Relaxed structures from a DFT study of one Ne atom in amorphous GeSe2

They can include metastable forms, forms that only their symmetry keeps from distorting, and reference structures, such as a clean host or a free molecule. Many lattices were held, and may come from another functional. Learned potentials proposed many of the starting structures, and made any amorphous part.

A cell of the film with one added Ne (34 Ge, 1 Ne and 68 Se atoms), relaxed in r2SCAN+rVV10:
103
Lattice="14.4029 -0.4137 -0.1666 -0.4284 14.7986 0.2895 -0.1702 0.2859 14.8278" pbc="T T T"
Se 12.725 0.095 -0.139
Ge 5.511 6.884 0.263
Se 5.334 4.499 0.527
Se 8.899 5.433 0.491
Se 9.082 12.695 0.835
Se 9.648 1.904 1.008
Se 0.689 12.66 0.956
Se 5.676 11.39 1.115
Ge 6.903 13.391 1.358
Se 12.723 5.058 1.474
Ge 3.399 8.185 1.99
Se 13.56 8.908 2.142
Se 5.673 7.741 2.499
Se 0.701 1.43 2.604
Se 1.861 6.508 2.632
Ge 5.076 4.327 2.89
Ge 12.545 6.912 2.941
Se 2.572 10.106 3.046
Se 11.641 -0.257 3.106
Se 7.441 -0.107 3.057
Ge 4.459 11.527 3.139
Se 4.56 1.987 3.184
Se 3.415 13.629 3.247
Se 7.163 4.719 3.964
Se 10.43 7.262 4.013
Ge 2.32 2.048 4.149
Ge 3.29 5.46 4.159
Ge 13.839 -0.143 4.302
Se -0.22 12.703 4.351
Se 13.822 6.441 4.904
Se 5.993 11.019 4.879
Ge 10.426 0.03 5.067
Ge 1.902 13.316 5.104
Se 11.385 3.486 5.234
Ge 6.711 13.247 5.221
Se 9.352 2.203 5.264
Ge 6.364 1.759 5.374
Se 1.87 4.03 5.351
Se 4.36 6.831 5.757
Ge 11.918 7.479 5.879
Se 2.311 0.59 6.008
Se 12.114 9.846 6.008
Ge 6.11 5.196 6.06
Se 8.889 12.845 6.053
Ne 8.622 9.522 6.496
Se 1.606 9.988 6.722
Se 5.298 14.409 6.713
Se 12.168 0.362 6.817
Se 2.828 11.973 6.871
Se 5.34 3.194 7.06
Se 7.917 6.261 7.165
Ge 11.747 4.172 7.511
Ge 13.918 10.2 7.541
Se 13.952 3.429 7.975
Se 11.456 6.501 7.98
Se 1.676 6.787 8.204
Se 5.115 8.983 8.154
Se -0.158 12.924 8.254
Se 10.501 11.48 8.708
Ge 12.079 13.19 8.651
Ge 10.799 1 8.782
Se 8.64 0.079 8.94
Ge 6.747 7.374 8.895
Se 10.238 3.268 9.101
Se 6.695 11.487 9.055
Ge 3.632 7.572 9.361
Se 13.324 9.154 9.584
Ge 8.659 12.614 9.776
Se 2.394 0.276 10.014
Se 5.23 5.931 10.025
Ge 0.57 7.893 10.019
Se 8.576 8.278 10.115
Se 12.373 -0.106 10.2
Se 2.445 4.075 10.251
Ge 0.1 4.39 10.407
Se 5.996 0.058 10.881
Ge 7.342 10.155 10.939
Se 2.521 8.734 11.088
Se 13.686 5.968 11.181
Ge 1.866 2.107 11.457
Se 14.049 2.317 11.887
Se 8.665 11.813 12.017
Ge 3.397 14.565 12.131
Se 9.544 0.497 12.345
Se 5.624 9.4 12.384
Se -0.411 13.505 12.358
Se 7.198 3.411 12.511
Ge 7.229 1.024 12.656
Se 11.012 4.298 12.921
Se 3.331 12.299 12.862
Se 3.137 1.46 13.356
Se 7.001 7.699 13.462
Se 11.323 8.036 13.528
Se 0.439 9.837 13.516
Ge 1.087 12.151 13.611
Ge 8.994 3.698 14.046
Se 11.385 11.318 14.432
Ge 12.975 13.061 14.35
Se 3.308 8.25 14.455
Ge 10.178 0.274 14.615
Ge 11.025 5.968 14.611
Se 6.119 0.66 14.709
Ge 12.848 9.467 14.679

A cell of the film with one added Ne (34 Ge, 1 Ne and 68 Se atoms), relaxed in r2SCAN+rVV10:
103
Lattice="14.4029 -0.4137 -0.1666 -0.4284 14.7986 0.2895 -0.1702 0.2859 14.8278" pbc="T T T"
Se 12.725 0.1 -0.138
Ge 5.509 6.883 0.264
Se 5.331 4.497 0.527
Se 8.897 5.44 0.494
Se 9.078 12.707 0.823
Se 9.647 1.911 1.009
Se 0.687 12.669 0.957
Se 5.685 11.392 1.119
Ge 6.902 13.398 1.36
Se 12.723 5.057 1.468
Ge 3.396 8.184 1.989
Se 13.533 8.912 2.155
Se 5.669 7.742 2.499
Se 0.7 1.428 2.61
Se 1.857 6.506 2.63
Ge 5.074 4.329 2.89
Ge 12.539 6.901 2.946
Se 2.569 10.108 3.038
Se 7.445 -0.104 3.062
Ge 4.46 11.524 3.139
Se 4.559 1.989 3.192
Ne 10.441 10.8 3.243
Se 3.415 13.627 3.252
Se 11.208 14.524 3.398
Se 7.165 4.725 3.953
Se 10.424 7.221 4.026
Ge 2.318 2.045 4.156
Ge 3.287 5.46 4.158
Ge 13.836 -0.151 4.304
Se -0.224 12.695 4.352
Se 13.826 6.438 4.905
Se 5.993 11.022 4.884
Ge 10.424 0.014 5.071
Ge 1.897 13.31 5.105
Se 11.389 3.47 5.241
Ge 6.707 13.251 5.225
Se 9.354 2.191 5.266
Ge 6.369 1.771 5.375
Se 1.873 4.029 5.357
Se 4.352 6.841 5.749
Ge 11.917 7.46 5.886
Se 2.308 0.583 6.012
Ge 6.12 5.224 6.047
Se 12.092 9.828 6.026
Se 8.88 12.834 6.063
Se 1.591 9.98 6.72
Se 5.299 14.422 6.716
Se 12.165 0.353 6.823
Se 2.817 11.962 6.872
Se 5.373 3.222 7.066
Se 7.914 6.345 7.124
Ge 11.753 4.156 7.517
Ge 13.906 10.189 7.549
Se 13.957 3.408 7.977
Se 11.471 6.483 7.989
Se 1.664 6.782 8.205
Se 5.087 9.008 8.157
Se -0.166 12.913 8.257
Se 10.491 11.473 8.712
Ge 12.071 13.181 8.655
Ge 10.798 0.992 8.788
Se 8.637 0.078 8.941
Ge 6.736 7.408 8.879
Se 10.245 3.26 9.111
Se 6.687 11.494 9.062
Ge 3.621 7.574 9.356
Se 13.319 9.147 9.597
Ge 8.654 12.615 9.78
Se 2.398 0.271 10.015
Se 5.235 5.939 9.997
Ge 0.561 7.883 10.026
Se 8.567 8.292 10.111
Se 12.369 -0.117 10.206
Se 2.451 4.074 10.258
Ge 0.103 4.379 10.406
Se 5.999 0.052 10.886
Ge 7.335 10.163 10.948
Se 2.513 8.721 11.095
Se 13.681 5.952 11.183
Ge 1.872 2.103 11.457
Se 14.052 2.306 11.884
Se 8.662 11.82 12.022
Ge 3.399 14.561 12.134
Se 9.542 0.509 12.342
Se 5.62 9.404 12.393
Se -0.414 13.497 12.358
Se 7.192 3.415 12.513
Ge 7.226 1.028 12.66
Se 11.002 4.305 12.916
Se 3.331 12.295 12.867
Se 3.139 1.456 13.359
Se 7 7.7 13.465
Se 11.324 8.039 13.526
Se 0.439 9.836 13.532
Ge 1.086 12.151 13.616
Ge 8.988 3.705 14.047
Se 11.383 11.322 14.44
Ge 12.973 13.064 14.351
Se 3.306 8.246 14.455
Ge 10.177 0.285 14.611
Ge 11.022 5.972 14.609
Se 6.118 0.668 14.714
Ge 12.842 9.469 14.687

A cell of the film with one added Ne (34 Ge, 1 Ne and 68 Se atoms), relaxed in r2SCAN+rVV10:
103
Lattice="14.4029 -0.4137 -0.1666 -0.4284 14.7986 0.2895 -0.1702 0.2859 14.8278" pbc="T T T"
Se 12.745 0.105 -0.102
Ge 5.529 6.864 0.264
Se 5.363 4.48 0.536
Se 8.93 5.452 0.51
Se 9.13 12.703 0.869
Se 9.664 1.92 1.045
Se 0.654 12.628 1.033
Se 5.774 11.355 1.161
Ge 6.95 13.384 1.391
Se 12.76 5.068 1.482
Ge 3.42 8.171 1.988
Se 13.543 8.937 2.154
Se 5.691 7.729 2.498
Se 0.709 1.474 2.603
Se 1.872 6.511 2.657
Ge 5.093 4.322 2.898
Ge 12.556 6.923 2.946
Se 2.602 10.107 3.02
Se 11.626 -0.217 3.135
Se 7.462 -0.115 3.091
Ge 4.493 11.522 3.144
Se 4.575 1.985 3.202
Se 3.427 13.621 3.209
Se 7.186 4.714 3.96
Se 10.425 7.213 4.009
Ge 2.331 2.053 4.158
Ge 3.311 5.458 4.172
Ge 13.837 -0.093 4.306
Se -0.275 12.75 4.315
Se 13.833 6.483 4.919
Se 6.001 11.017 4.913
Ge 1.871 13.31 5.036
Ge 10.425 0.03 5.111
Se 9.34 2.194 5.328
Se 11.38 3.472 5.278
Ge 6.731 13.24 5.253
Ge 6.379 1.756 5.391
Se 1.905 4.027 5.381
Se 4.389 6.837 5.758
Ge 11.897 7.469 5.883
Se 2.321 0.558 5.988
Se 12.002 9.839 6.04
Ge 6.151 5.215 6.058
Se 8.904 12.834 6.099
Se 1.469 9.963 6.525
Se 2.772 11.883 6.739
Se 5.306 14.408 6.729
Se 12.176 0.364 6.854
Se 5.393 3.217 7.079
Se 7.952 6.324 7.137
Ge 11.768 4.166 7.545
Ge 13.87 10.192 7.499
Se 13.978 3.423 7.982
Se 11.475 6.496 7.995
Se 1.726 6.778 8.201
Se 5.141 9 8.157
Se -0.151 12.909 8.219
Ge 12.107 13.193 8.68
Ge 10.828 1.001 8.831
Se 10.524 11.49 8.771
Ge 6.782 7.4 8.891
Se 8.663 0.094 8.983
Se 6.735 11.491 9.062
Se 10.284 3.271 9.163
Ge 3.67 7.577 9.362
Se 13.361 9.152 9.57
Ne 3.435 11.996 9.789
Ge 8.677 12.629 9.817
Se 5.276 5.94 10.014
Ge 0.607 7.89 10.002
Se 2.43 0.239 10.079
Se 8.604 8.293 10.131
Se 12.419 -0.104 10.233
Se 2.492 4.057 10.23
Ge 0.149 4.385 10.407
Se 6.023 0.048 10.925
Ge 7.355 10.162 10.957
Se 2.548 8.737 11.085
Se 13.734 5.965 11.174
Ge 1.922 2.114 11.476
Se 14.108 2.331 11.91
Se 8.649 11.829 12.057
Ge 3.438 14.569 12.207
Se 9.573 0.507 12.383
Se 5.635 9.393 12.393
Se -0.353 13.55 12.424
Se 7.218 3.413 12.543
Ge 7.257 1.026 12.691
Se 11.033 4.292 12.945
Se 3.385 12.342 13.049
Se 3.196 1.511 13.386
Se 7.021 7.695 13.47
Se 11.38 8.02 13.508
Se 0.47 9.857 13.533
Ge 1.113 12.169 13.688
Ge 9.014 3.707 14.077
Se 11.392 11.313 14.391
Ge 12.978 13.062 14.388
Se 3.32 8.217 14.455
Ge 11.057 5.972 14.622
Ge 10.201 0.291 14.655
Se 6.152 0.649 14.745
Ge 12.866 9.478 14.677

A cell of the film with one added Ne (34 Ge, 1 Ne and 68 Se atoms), relaxed in r2SCAN+rVV10:
103
Lattice="14.4029 -0.4137 -0.1666 -0.4284 14.7986 0.2895 -0.1702 0.2859 14.8278" pbc="T T T"
Ge 5.527 6.893 0.258
Se 5.304 4.509 0.495
Se 8.89 5.435 0.522
Se 9.026 12.719 0.823
Se 0.715 12.743 0.918
Se 9.609 1.91 0.979
Se 5.62 11.415 1.114
Ge 6.847 13.422 1.339
Se 12.701 5 1.472
Ge 3.405 8.2 1.972
Se 13.612 8.816 2.18
Se 5.672 7.741 2.498
Se 0.667 1.422 2.585
Se 1.852 6.524 2.586
Ge 5.043 4.325 2.854
Se 7.396 -0.07 3.029
Ge 12.542 6.841 2.954
Se 2.559 10.102 3.049
Se 11.632 -0.254 3.066
Ge 4.434 11.536 3.148
Se 4.522 1.989 3.152
Se 3.389 13.639 3.245
Se 7.136 4.706 3.917
Se 10.43 7.245 4.006
Ge 2.289 2.051 4.124
Ge 3.264 5.467 4.119
Ge 13.816 -0.16 4.275
Se -0.23 12.691 4.337
Se 13.788 6.324 4.924
Se 5.985 11.04 4.873
Ge 10.424 0.029 5.031
Ge 1.883 13.323 5.101
Se 11.35 3.497 5.223
Ge 6.686 13.278 5.193
Ge 6.336 1.779 5.349
Se 9.336 2.19 5.252
Se 1.837 4.041 5.309
Se 4.332 6.84 5.719
Ge 11.919 7.443 5.879
Se 12.184 9.804 5.94
Se 2.275 0.605 5.992
Ge 6.088 5.21 6.007
Se 8.866 12.846 5.991
Se 1.655 9.982 6.736
Se 5.285 14.432 6.702
Se 12.185 0.378 6.761
Se 2.845 11.989 6.858
Se 5.316 3.22 7.029
Se 7.897 6.296 7.08
Ge 11.712 4.165 7.507
Ge 13.95 10.191 7.518
Se 13.931 3.458 7.959
Se 11.417 6.491 7.981
Se 1.672 6.793 8.194
Se 5.122 8.983 8.151
Se -0.119 12.919 8.221
Se 10.554 11.465 8.495
Ge 12.109 13.19 8.565
Ge 10.784 0.968 8.731
Se 8.659 -0.019 8.939
Ge 6.738 7.346 8.854
Se 10.217 3.23 9.092
Se 6.763 11.454 9.13
Ge 3.636 7.569 9.345
Se 13.325 9.154 9.554
Ge 8.787 12.525 9.737
Se 2.29 0.289 10.002
Se 5.22 5.907 9.985
Ge 0.577 7.903 10.013
Se 12.352 -0.152 10.148
Se 8.61 8.161 10.064
Se 2.403 4.087 10.276
Ge 0.056 4.409 10.399
Se 5.887 0.23 10.808
Ge 7.486 10.068 10.937
Se 2.534 8.737 11.076
Se 13.679 5.996 11.183
Ge 1.786 2.115 11.456
Se 13.963 2.331 11.86
Se 9.078 11.56 11.895
Ge 3.327 14.595 12.094
Se 13.871 12.991 12.171
Se 9.462 0.485 12.307
Se 5.734 9.401 12.378
Se 7.166 3.461 12.498
Ge 7.165 1.074 12.622
Se 3.272 12.309 12.78
Se 10.969 4.327 12.9
Ne 6.377 12.628 13.139
Se 3.032 1.439 13.358
Se 7.058 7.681 13.494
Se 11.319 8.047 13.575
Se 0.438 9.835 13.562
Ge 1.05 12.16 13.59
Ge 8.959 3.722 14.037
Se 3.349 8.294 14.434
Ge 12.945 13.058 14.369
Ge 10.12 0.283 14.571
Se 12.502 0.391 14.63
Ge 11.014 5.961 14.621
Se 6.056 0.682 14.673
Ge 12.858 9.449 14.74
Se 11.386 11.311 14.657

A cell of the film with one added Ne (34 Ge, 1 Ne and 68 Se atoms), relaxed in r2SCAN+rVV10:
103
Lattice="14.4688 0.1733 -0.3084 0.1747 14.6776 0.3222 -0.3135 0.3205 15.156" pbc="T T T"
Ge 10.183 3.689 0.057
Ge 1.502 3.247 0.33
Se 0.747 5.516 0.479
Se 4.139 7.558 0.555
Se 11.586 9.044 0.581
Ge 2.456 9.214 0.616
Se 6.352 12.485 0.563
Se 12.201 4.726 0.826
Ge 14.372 0.924 0.861
Ge 4.808 14.382 0.95
Ge 6.836 2.901 1.223
Se 8.219 9.95 1.554
Se 0.29 13.037 1.611
Se 10.322 13.105 1.555
Se 12.247 1.489 1.823
Se 6.078 5.082 1.925
Se 9.108 2.827 1.975
Se 5.665 1.151 2.259
Se 1.548 1.997 2.357
Ge 10.171 8.729 2.474
Se 1.395 9.514 2.717
Ge 5.646 11.971 2.749
Se 9.4 6.546 2.829
Ge 11.556 5.549 2.947
Se 3.729 13.301 2.888
Ge 9.136 11.706 3.049
Se 5.279 9.623 3.069
Se 13.3 7.129 3.21
Ge 11.61 14.234 3.209
Ge 3.215 9.65 4.218
Ge 6.14 4.606 4.257
Se 10.476 10.171 4.322
Se 7.368 12.573 4.331
Se 9.915 0.275 4.563
Se 13.159 13.06 4.564
Se 11.501 3.967 4.726
Se 7.324 2.617 4.807
Se 3.963 4 5.061
Se 2.609 11.581 5.458
Se 7.031 6.429 5.622
Ge 13.277 7.586 5.553
Se 3.44 7.77 5.621
Se 14.293 9.727 5.553
Ge 5.296 2.294 6.022
Se 4.675 14.752 6.22
Ge 11.686 13.866 6.274
Se 11.084 7.631 6.443
Ge 10.578 5.334 6.459
Ne 7.968 9.501 6.623
Ge 1.541 8.296 6.954
Se 10.605 11.892 7.127
Se 8.283 5.232 7.156
Se 0.336 6.272 7.306
Se 12.548 0.664 7.413
Ge 3.127 11.363 7.761
Ge 3.264 0.217 7.933
Se 5.508 11.549 7.9
Ge 10.439 1.856 8.01
Se 2.121 2.305 7.963
Se 5.996 2.776 8.224
Se 11.752 4.147 8.235
Se 1.748 13.227 8.322
Se 2.246 9.462 8.906
Se 3.783 5.837 8.969
Se 12.833 9.307 9.032
Ge 3.898 3.46 9.068
Ge 9.824 12.361 9.314
Se 8.134 14.029 9.616
Ge 6.033 12.858 9.817
Se 8.887 10.265 9.881
Se 9.817 6.982 10.223
Se 10.968 1.325 10.374
Se 4.528 14.588 10.358
Ge 11.109 5.022 10.495
Se 11.727 12.96 10.611
Ge 11.935 7.929 10.741
Ge 12.866 10.903 10.78
Se 7.766 3.594 10.887
Ge 3.772 5.549 11.347
Se 13.137 5.959 11.291
Se 3.724 3.177 11.416
Ge 9.997 3.077 11.545
Se 0.592 11.523 11.531
Se 5.807 11.676 11.861
Ge 8.013 10.89 12.002
Se 2.082 6.925 12.25
Se 11.884 9.543 12.473
Se 5.619 6.404 12.617
Ge 7.166 4.64 12.931
Se 7.992 8.918 13.317
Se 9.377 12.261 13.444
Se 10.462 2.267 13.716
Se 14.19 2.347 13.922
Ge 0.547 11.308 13.878
Se 3.181 0.673 14.001
Se 8.923 5.811 14.022
Se 6.459 2.713 14.073
Ge 2.498 6.266 14.537
Se 0.179 9.021 14.525
Se 13.328 12.959 14.477
Se 3.326 4.027 14.575
Ge 9.347 10.277 14.692
Se 2.726 11.604 14.729

A cell of the film with one added Ne (34 Ge, 1 Ne and 68 Se atoms), relaxed in r2SCAN+rVV10:
103
Lattice="14.4688 0.1733 -0.3084 0.1747 14.6776 0.3222 -0.3135 0.3205 15.156" pbc="T T T"
Ge 10.18 3.693 0.056
Ge 1.49 3.249 0.338
Se 0.74 5.52 0.487
Se 4.135 7.559 0.553
Se 11.582 9.063 0.599
Ge 2.457 9.219 0.613
Se 6.344 12.489 0.56
Se 12.2 4.728 0.823
Ge 14.363 0.925 0.867
Ge 4.8 14.386 0.946
Ge 6.83 2.904 1.222
Se 8.207 9.955 1.556
Se 0.278 13.038 1.608
Se 10.314 13.101 1.567
Se 12.238 1.488 1.831
Se 6.067 5.084 1.925
Se 9.102 2.831 1.973
Se 5.66 1.152 2.256
Se 1.539 1.997 2.363
Ge 10.158 8.736 2.484
Se 1.391 9.516 2.713
Ge 5.632 11.974 2.743
Se 9.399 6.545 2.823
Ge 11.558 5.554 2.943
Se 3.715 13.305 2.88
Se 5.274 9.624 3.058
Ge 9.115 11.711 3.061
Se 13.301 7.135 3.206
Ge 11.605 14.232 3.218
Ge 3.213 9.646 4.212
Ge 6.132 4.614 4.258
Se 10.43 10.166 4.349
Se 7.344 12.588 4.33
Se 9.916 0.274 4.577
Se 13.158 13.057 4.567
Se 11.509 3.97 4.721
Se 7.314 2.622 4.804
Se 3.955 4.011 5.066
Se 2.611 11.577 5.455
Se 7.035 6.438 5.62
Ge 13.281 7.586 5.55
Se 3.437 7.763 5.61
Se 14.295 9.728 5.556
Ge 5.286 2.3 6.022
Se 4.672 14.756 6.215
Ge 11.693 13.867 6.283
Se 11.089 7.628 6.443
Ge 10.583 5.331 6.455
Ge 1.546 8.295 6.951
Se 8.285 5.229 7.145
Se 10.612 11.895 7.138
Se 0.34 6.271 7.304
Se 12.564 0.662 7.419
Ge 3.143 11.358 7.755
Ge 3.264 0.215 7.931
Se 5.524 11.552 7.891
Ge 10.455 1.856 8.014
Se 2.114 2.3 7.956
Se 5.986 2.778 8.225
Se 11.763 4.15 8.233
Se 1.757 13.217 8.321
Se 2.258 9.458 8.902
Se 3.768 5.833 8.973
Se 12.845 9.312 9.026
Ge 3.885 3.456 9.069
Ge 9.832 12.369 9.325
Se 8.139 14.034 9.623
Ge 6.038 12.86 9.812
Se 8.895 10.27 9.883
Se 9.828 6.988 10.213
Se 10.988 1.333 10.378
Se 4.53 14.588 10.355
Ge 11.118 5.028 10.492
Se 11.741 12.966 10.615
Ge 11.946 7.935 10.734
Ge 12.877 10.906 10.775
Ne 0.551 0.476 10.942
Se 7.773 3.592 10.886
Se 13.146 5.964 11.288
Se 3.702 3.171 11.416
Ge 3.756 5.542 11.352
Ge 10.007 3.084 11.544
Se 0.605 11.518 11.527
Se 5.808 11.679 11.857
Ge 8.014 10.894 12.003
Se 2.068 6.921 12.255
Se 11.892 9.546 12.468
Se 5.609 6.397 12.613
Ge 7.164 4.64 12.927
Se 7.994 8.924 13.322
Se 9.374 12.269 13.447
Se 10.465 2.273 13.715
Se 14.18 2.351 13.928
Ge 0.553 11.315 13.874
Se 3.175 0.678 13.995
Se 8.918 5.813 14.02
Se 6.455 2.715 14.072
Ge 2.489 6.266 14.541
Se 0.178 9.029 14.523
Se 13.331 12.97 14.462
Se 3.316 4.027 14.582
Ge 9.344 10.286 14.7
Se 2.73 11.608 14.726

A cell of the film with one added Ne (34 Ge, 1 Ne and 68 Se atoms), relaxed in r2SCAN+rVV10:
103
Lattice="14.4688 0.1733 -0.3084 0.1747 14.6776 0.3222 -0.3135 0.3205 15.156" pbc="T T T"
Ge 10.179 3.696 0.051
Ge 1.496 3.246 0.341
Se 0.745 5.516 0.49
Se 4.139 7.557 0.551
Se 11.583 9.06 0.595
Ge 2.458 9.213 0.613
Se 6.344 12.485 0.559
Se 12.199 4.729 0.82
Ge 14.367 0.921 0.866
Ge 4.805 14.384 0.95
Ge 6.832 2.906 1.222
Se 8.209 9.953 1.552
Se 0.284 13.034 1.612
Se 10.314 13.098 1.56
Se 12.239 1.486 1.822
Se 6.068 5.084 1.93
Se 9.105 2.834 1.97
Se 5.668 1.15 2.257
Se 1.541 1.992 2.365
Ge 10.159 8.734 2.481
Se 1.394 9.507 2.715
Ge 5.633 11.969 2.742
Se 9.4 6.544 2.822
Ge 11.558 5.553 2.94
Se 3.72 13.303 2.883
Se 5.277 9.618 3.054
Ge 9.117 11.709 3.056
Se 13.303 7.132 3.204
Ge 11.604 14.231 3.209
Ge 3.218 9.638 4.21
Ge 6.134 4.614 4.263
Se 10.431 10.164 4.345
Se 7.346 12.584 4.328
Se 9.91 0.273 4.564
Se 13.155 13.056 4.561
Se 11.504 3.969 4.719
Se 7.319 2.623 4.809
Se 3.957 4.007 5.066
Ge 13.288 7.582 5.549
Se 2.619 11.567 5.455
Se 7.032 6.441 5.624
Se 3.446 7.754 5.607
Se 14.307 9.722 5.557
Ge 5.29 2.297 6.023
Se 4.678 14.753 6.213
Ge 11.687 13.869 6.274
Se 11.095 7.631 6.441
Ge 10.581 5.336 6.45
Ge 1.556 8.284 6.95
Se 8.284 5.237 7.149
Se 10.61 11.898 7.134
Se 0.344 6.263 7.302
Se 12.554 0.669 7.407
Ge 3.159 11.345 7.753
Se 5.539 11.547 7.881
Ge 10.445 1.862 8.004
Se 2.111 2.281 7.96
Se 5.985 2.778 8.227
Se 11.759 4.152 8.226
Ge 3.442 14.88 8.25
Se 1.767 13.199 8.32
Se 2.281 9.442 8.901
Se 3.738 5.815 8.967
Se 12.854 9.32 9.024
Ge 3.879 3.441 9.071
Ne 6.435 7.998 9.129
Ge 9.84 12.376 9.324
Se 8.144 14.036 9.626
Ge 6.046 12.854 9.805
Se 8.909 10.275 9.878
Se 9.829 6.995 10.204
Se 10.976 1.337 10.368
Se 4.535 14.577 10.351
Ge 11.115 5.032 10.485
Se 11.748 12.972 10.614
Ge 11.949 7.939 10.726
Ge 12.881 10.911 10.776
Se 7.769 3.6 10.882
Ge 3.753 5.536 11.347
Se 13.145 5.965 11.278
Se 3.713 3.163 11.42
Ge 10.002 3.09 11.537
Se 0.608 11.523 11.532
Se 5.812 11.663 11.844
Ge 8.021 10.89 11.996
Se 2.068 6.913 12.254
Se 11.895 9.546 12.464
Se 5.609 6.402 12.598
Ge 7.162 4.646 12.924
Se 7.999 8.921 13.315
Se 9.375 12.267 13.444
Se 10.465 2.278 13.708
Se 14.185 2.349 13.929
Ge 0.552 11.311 13.878
Se 3.181 0.678 14
Se 8.916 5.818 14.018
Se 6.457 2.72 14.071
Ge 2.493 6.262 14.541
Se 0.18 9.023 14.523
Se 13.327 12.958 14.474
Se 3.321 4.023 14.584
Ge 9.345 10.284 14.695
Se 2.73 11.604 14.73

A cell of the film with one added Ne (34 Ge, 1 Ne and 68 Se atoms), relaxed in r2SCAN+rVV10:
103
Lattice="14.4688 0.1733 -0.3084 0.1747 14.6776 0.3222 -0.3135 0.3205 15.156" pbc="T T T"
Ge 10.182 3.683 0.06
Ge 1.491 3.265 0.299
Se 0.731 5.533 0.441
Se 4.132 7.569 0.547
Se 11.586 9.061 0.606
Ge 2.452 9.226 0.613
Se 6.338 12.495 0.56
Ge 14.364 0.94 0.848
Se 12.202 4.718 0.827
Ge 4.795 14.393 0.949
Ge 6.829 2.908 1.228
Se 8.206 9.956 1.549
Se 0.276 13.051 1.598
Se 10.317 13.094 1.558
Se 12.252 1.493 1.848
Se 6.067 5.086 1.938
Se 9.102 2.826 1.978
Se 5.659 1.155 2.259
Se 1.541 2.025 2.328
Ge 10.15 8.73 2.482
Se 1.393 9.526 2.716
Ge 5.631 11.982 2.745
Se 9.396 6.537 2.82
Ge 11.556 5.549 2.944
Se 3.715 13.311 2.886
Se 5.278 9.631 3.062
Ge 9.115 11.709 3.056
Se 13.299 7.132 3.205
Ge 11.607 14.226 3.208
Ge 3.216 9.652 4.213
Ge 6.142 4.608 4.269
Se 7.349 12.597 4.325
Se 10.414 10.155 4.351
Se 9.91 0.273 4.559
Se 13.132 13.026 4.566
Se 11.51 3.967 4.723
Se 7.324 2.615 4.808
Se 3.966 3.999 5.079
Ne 0.903 0.633 5.165
Ge 13.284 7.583 5.549
Se 2.619 11.579 5.465
Se 7.039 6.432 5.634
Se 3.439 7.76 5.601
Se 14.301 9.724 5.557
Ge 5.301 2.288 6.031
Se 4.681 14.746 6.228
Ge 11.671 13.855 6.275
Se 11.092 7.624 6.445
Ge 10.586 5.327 6.459
Ge 1.552 8.287 6.949
Se 10.58 11.892 7.132
Se 8.291 5.223 7.157
Se 0.343 6.264 7.299
Se 12.544 0.655 7.405
Ge 3.157 11.349 7.764
Se 5.538 11.543 7.9
Ge 10.438 1.851 8.011
Se 2.131 2.292 7.982
Se 6.007 2.766 8.231
Se 11.756 4.138 8.236
Se 1.777 13.203 8.348
Ge 3.453 14.884 8.271
Se 2.272 9.444 8.9
Se 3.797 5.833 8.957
Se 12.837 9.302 9.029
Ge 3.91 3.455 9.073
Ge 9.827 12.36 9.328
Se 8.143 14.027 9.648
Ge 6.043 12.85 9.825
Se 8.894 10.258 9.884
Se 9.82 6.974 10.221
Se 10.966 1.318 10.375
Se 4.549 14.587 10.37
Ge 11.114 5.015 10.497
Se 11.741 12.956 10.61
Ge 11.937 7.924 10.739
Ge 12.871 10.895 10.779
Se 7.769 3.595 10.89
Ge 3.782 5.56 11.337
Se 13.142 5.955 11.287
Se 3.73 3.189 11.422
Ge 9.999 3.071 11.548
Se 0.597 11.518 11.525
Se 5.81 11.659 11.864
Ge 8.017 10.881 12.005
Se 2.092 6.944 12.228
Se 11.885 9.536 12.472
Se 5.628 6.413 12.611
Ge 7.167 4.644 12.933
Se 8.008 8.912 13.325
Se 9.379 12.261 13.441
Se 10.452 2.257 13.72
Se 14.175 2.358 13.904
Ge 0.545 11.319 13.872
Se 3.17 0.684 13.998
Se 8.927 5.807 14.025
Se 6.449 2.722 14.077
Ge 2.491 6.285 14.517
Se 0.173 9.034 14.525
Se 13.323 12.975 14.458
Se 3.323 4.048 14.565
Ge 9.352 10.283 14.699
Se 2.722 11.617 14.726
